At the r2SCAN molecular dynamics level, the recoil ejection of Cl from the surface of aminated monoclinic HfO2(001), with 3.8 bridging NH2 and 3.8 bridging OH per nm², then modified (added HCl: 5.7 per nm²) (kick along the outward normal to the Cl atom, which has no covalent bonds to the surface and lies 0.08 Å below the highest atom, 1.06 nm² cell at 0 K, one trajectory after a recoil of 1.248 eV, the departing fragment being the kicked atoms with any ligands that hung on them, less any that have broken away) (remark: may be off, as the trajectory didn't conserve energy well) shows a rise of the departing fragment at 20.8 fs of 0.53 angstrom, a rise of the departing fragment at 41.8 fs of 1.00 angstrom, a rise of the departing fragment at 70.3 fs of 1.52 angstrom, a rise of the departing fragment at 104.8 fs of 2.02 angstrom, a rise of the departing fragment at 136.3 fs of 2.51 angstrom and a rise of the departing fragment at 179.8 fs of 3.01 angstrom.